* pyrochlore-type indium disilicate, hydrogen on the oxygen site (4-fold site), 1 out of 28: SevenNet-l3i5 (machine-learned potential) substitutional energy 3.94 eV
* trigonal TiPtS4 (P-3m1), tantalum on the titanium site, 1 out of 4: rev-vdW-DF2 substitutional energy 0.78 eV
* hexagonal Hf4GaC3 (P63/mmc), silicon on the carbon site (site 2 of 2), 1 out of 18: DFT-r2SCAN substitutional energy 3.20 eV
* orthorhombic Sc2AlN3 (Pmmn), zirconium on the scandium site (site 2 of 2), 1 out of 16: r²SCAN-L (remark: doubtful: it includes the strain energy of another functional's geometry) substitutional energy 0.44 eV
* triclinic H2InAsO5 (P-1), lead on the indium site, 1 out of 4: DFT-PBEsol substitutional energy 2.36 eV
* cubic CoV (Pm-3m), aluminum on the cobalt site, 1 out of 16: PET-OMat-S (machine-learned potential) substitutional energy 0.23 eV
* cubic Sc2Ir (Fd-3m), cobalt on the iridium site, 1 out of 8: AM05 (remark: doubtful: it includes the strain energy of another functional's geometry) substitutional energy 1.45 eV
* orthorhombic copper germanium sulfide (Imm2), gold on the germanium site, 1 out of 5: PET-OMat-S (machine-learned potential) substitutional energy 1.31 eV
* tetragonal PuGa6 (P4/nbm), lead on the gallium site (5-fold site), 1 out of 24: DFT-HSE06 (remark: not the ground state; doubtful: it includes the strain energy of another functional's geometry) substitutional energy 0.71 eV
* AlB2-type hafnium diboride (P6/mmm), cadmium on the hafnium site, 1 out of 8: OFR2 (remark: doubtful: it includes the strain energy of another functional's geometry) substitutional energy 5.89 eV
* monoclinic Pd2Cu2Sn (C2/m), platinum on the palladium site, 1 out of 12: DFT-HSE06 substitutional energy 0.09 eV
* α-aluminum oxide (R-3c), phosphorus on the aluminum site, 1 out of 16: vdW-DF2 (remark: doubtful: it includes the strain energy of another functional's geometry) substitutional energy 7.56 eV
* monoclinic Sr3Ga2Sn3 (P21/m), indium on the tin site (9-fold site), 1 out of 12: DFT-r2SCAN substitutional energy 0.27 eV
* tetragonal MgLaSn2 (I-42m), zinc on the magnesium site, 1 out of 8: BLYP (remark: doubtful: it includes the strain energy of another functional's geometry) substitutional energy 0.50 eV
* tetragonal LaFeIn5 (P4/mmm), mercury on the indium site (12-fold site), 1 out of 20: MACE-MPA-0 (machine-learned potential) (remark: not the ground state) substitutional energy 0.21 eV
* rhombohedral Ru2CoCu4Al (R3m), palladium on the ruthenium site (next to 3 Al, 1 Co, 7 Cu and 3 Ru), 1 out of 8: DFT-PBEsol substitutional energy -1.10 eV
* epsilon-cobalt monosilicide, rhodium on the silicon site, 1 out of 16: DFT-HSE06 (remark: doubtful: it includes the strain energy of another functional's geometry) substitutional energy 2.57 eV
* 6R-tantalum(IV) sulfide, iron on the tantalum site (site 1 of 2), 1 out of 8: SevenNet-0 (machine-learned potential) (remark: doubtful: it includes the strain energy of another functional's geometry) substitutional energy 1.68 eV
* monoclinic tungsten(VI) oxide (P21/c), rhenium on the tungsten site (site 1 of 2), 1 out of 8: AM05 (remark: doubtful: it includes the strain energy of another functional's geometry) substitutional energy 2.21 eV
* Cd3Hg3S4Se2 (P3m1), As substituting for Se (next to 4 Cd), 1 in 6: PBEsol+D3 (remark: doubtful: it includes the strain energy of another functional's geometry) substitutional energy 1.96 eV
* IrGe4 (P3121), Sn substituting for Ge (site 2 of 3), 1 in 24: DFT (LDA) (remark: doubtful: it includes the strain energy of another functional's geometry) substitutional energy 0.18 eV
* tetragonal ordered Zr0.5Ti0.5PdCuIn (P-4m2), niobium on the zirconium site, 1 out of 4: DFT-r2SCAN substitutional energy 1.25 eV
* cubic InSnBi (F-43m), mercury on the indium site, 1 out of 8: PET-OMat-S (machine-learned potential) substitutional energy -0.03 eV
* tetragonal NbW3Si8 (P4/mmm), antimony on the silicon site (site 4 of 4), 1 out of 32: r²SCAN-L (remark: doubtful: it includes the strain energy of another functional's geometry) substitutional energy 1.55 eV
* tetragonal CaB2C2 (I4/mcm), yttrium on the calcium site, 1 out of 8: DFT-HSE06 (remark: doubtful: it includes the strain energy of another functional's geometry) substitutional energy -0.78 eV
* hexagonal Nb3S4 (P63/m), lithium on the niobium site, 1 out of 12: r²SCAN+rVV10 substitutional energy 0.39 eV
* tetragonal LaAg3Al (I4mm), tin on the aluminum site, 1 out of 5: DFT-r2SCAN substitutional energy -0.45 eV
* trigonal Sn2PtS2Se4 (P3m1), bismuth on the sulfur site (next to 3 Pt), 1 out of 8: DFT-HSE06 (remark: doubtful: it includes the strain energy of another functional's geometry) substitutional energy 0.63 eV
* hexagonal Y2CSe (P63/mmc), arsenic on the carbon site, 1 out of 8: PET-MAD-S 1.6+D3(BJ) (machine-learned potential) substitutional energy -1.78 eV
* Nb3N (Pnma), Zr substituting for Nb (14-fold site), 1 in 24: DFT-r2SCAN substitutional energy -0.32 eV
* tetragonal Nb4RhPt3 (P4/mmm), titanium on the niobium site (next to 4 Nb and 8 Pt), 1 out of 16: DFT-r2SCAN (remark: doubtful) substitutional energy -0.50 eV
* monoclinic ordered SiS1.5Se0.5 (Cm), arsenic on the sulfur site (site 2 of 3), 1 out of 24: DFT (LDA) (remark: doubtful: it includes the strain energy of another functional's geometry) substitutional energy 2.29 eV